Computed values

compound  symmetry  method  normalized first moment of the occupied U 5f projected density of states about EF [eV]  Se 4p PDOS per atom integrated over occupied states  normalized first moment of the occupied Se 4p projected density of states about EF [eV]
CsFeUSe₃  Cmcm, #63  r2SCAN+rVV10  -0.97  4.6  -3.43